V$_2$AlC (vanadium aluminum carbide) (space group P6$_3$/mmc, #194), MAX phase, [2$\bar{1}$$\bar{1}$0] shear in the (0001) plane with the other five stress components relaxed by DFT (r2SCAN) -> lowest vibrational frequency of a small supercell strained 12.2% in shear (rigid translations removed, imaginary shown as negative) 1.86 THz
HfC (hafnium carbide) (space group Fm$\bar{3}$m, #225), pure shear stress on the (001) plane in the [110] direction by DFT (r2SCAN) -> lowest vibrational frequency of a small supercell strained 24.5% in shear (rigid translations removed, imaginary shown as negative) 1.50 THz
LiF (lithium fluoride) (space group Fm$\bar{3}$m, #225), under uniaxial tension along [110], all other stress components relaxed by DFT (r2SCAN) -> lowest phonon frequency at 10% tensile strain (small-supercell wavevectors, translational modes excluded, negative if imaginary) 4.44 THz, lowest phonon frequency at 12.5% tensile strain (small-supercell wavevectors, translational modes excluded, negative if imaginary) 0.58 THz
GaN (space group F-43m), in tension along [110], other stresses relaxed by DFT (r2SCAN) -> lowest phonon frequency at 22.5% tensile strain (small-supercell wavevectors, translational modes excluded, negative if imaginary) 3.51 THz